## D022 Al₃Ta, electron carriers
HSE06 + spin-orbit coupling results
Seebeck coefficient at 300 K (doping 1e+18 per cm³): -16 μV/K
Seebeck coefficient at 300 K (doping 1e+19 per cm³): -16 μV/K
Seebeck coefficient at 300 K (doping 1e+20 per cm³): -18 μV/K
Seebeck coefficient at 300 K (doping 1e+21 per cm³): -9 μV/K

## tetragonal InPd₂La₂ [#127]
r²SCAN results
resistivity rise at 300 K: 0.34 % per K
resistivity at 77 K: 13 μΩ cm
resistivity of 8nm wire along best of three axes at 300 K: 69 μΩ cm
current weighted mean free path at 300 K: 3.7 nm
Drude lifetime at 300 K: 7.0 fs
electronic thermal conductivity by Wiedemann Franz at 300 K: 13 W/(m K)

## ullmannite-type IrSbSe [#198], hole carriers
r2SCAN + spin-orbit coupling results
highest power factor over relaxation time (300 K): 16 ×10¹⁰ W/(m K² s)
highest power factor over relaxation time (600 K): 38 ×10¹⁰ W/(m K² s)
highest power factor over relaxation time (900 K): 51 ×10¹⁰ W/(m K² s)

## orthorhombic SnCuYS₃ [#40]
r²SCAN results
remark: signs depend on the cell's orientation
piezoelectric stress coefficient (e15): -0.47 C/m²
piezoelectric stress coefficient (e24): -0.38 C/m²
piezoelectric stress coefficient (e31): -0.41 C/m²
piezoelectric stress coefficient (e32): -0.41 C/m²
piezoelectric stress coefficient (e33): -1.08 C/m²